Calculated properties

1. Ru₂B₃ (space group P6₃/mmc, No. 194), Ga_B center (3-fold site), Ga doping level: 16.7%: optB88-vdW DOS within ~0.4 eV of EF 0.326 states/eV per atom
2. Ga₃AlN₂Sb₂ (space group P1, No. 1), neutral V_Sb center (next to 2 Al, 2 Ga and 4 Sb), 32-site supercell: SCAN+rVV10 DOS within ~0.4 eV of EF 0.188 states/eV per atom
3. W₆PtNi (space group P4/mmm, No. 123), neutral Pt_W center (next to 4 Ni and 8 W), 32-site supercell: PBEsol DOS within ~0.4 eV of EF 0.736 states/eV per atom
4. K₃ScTa₂O₉ (space group P3̄m1, No. 164), W_Ta center, W doping level: 25%: LDA DOS within ~0.4 eV of EF 0.459 states/eV per atom
5. Ti2Mn4Al3 (space group P-3m1): BEEF-vdW DOS within ~0.4 eV of EF 0.701 states/eV per atom, spin polarisation near the Fermi level -57.78 %, highest spin moment of any atom 1.533 μB
6. Ta₂Nb₃CN₄ (space group P6̄m2, No. 187), Mo_Nb center (site 2 of 2), site fraction 1/12: r2SCAN DOS within ~0.4 eV of EF 0.239 states/eV per atom
7. La₂Pd₄InAl₃ (space group C222, No. 21), neutral V_Pd center (site 2 of 3), 30-site supercell: r2SCAN+SOC DOS within ~0.4 eV of EF 0.584 states/eV per atom
8. Sc₃Cu₂Zn₃ (space group P6̄2m, No. 189), Hg_Zn center, site fraction 1/9: OFR2 DOS within ~0.4 eV of EF 0.772 states/eV per atom
9. RhB (space group P63/mmc), neutral B vacancy, 32-atom cell: PBEsol DOS within ~0.4 eV of EF 0.222 states/eV per atom
10. LiMn₃S₄F₂ (space group P3̄m1, No. 164), Ge_Mn center (next to 3 F and 3 S), site fraction 1/9: r2SCAN DOS within ~0.4 eV of EF 0.226 states/eV per atom, spin polarisation near the Fermi level 97.41 %, total magnetic moment per cell 31 μB, highest spin moment of any atom 4.178 μB
11. Sc₈P₃S₄ (space group C2/m, No. 12), neutral V_Sc center (next to 3 P and 3 S), 30-site supercell: HSEsol DOS within ~0.4 eV of EF 0.309 states/eV per atom
12. Lu₂Au₂In (space group P4/mbm, No. 127), Cd_Au center, site fraction 1/12: rMS-RPBEl DOS within ~0.4 eV of EF 0.515 states/eV per atom
13. HfPtNi₄ (space group F4̄3m, No. 216), Au_Pt center, site fraction 1/4: r2SCAN DOS within ~0.4 eV of EF 0.956 states/eV per atom
14. Au (space group Fm-3m), Ag substituting for Au, 12.5% Ag: rev-vdW-DF2 DOS within ~0.4 eV of EF 0.310 states/eV per atom
15. VSe (space group Pnma, No. 62): r2SCAN DOS within ~0.4 eV of EF 0.770 states/eV per atom
16. NbSn₅ (space group Pmma, No. 51): BLYP DOS within ~0.4 eV of EF 0.479 states/eV per atom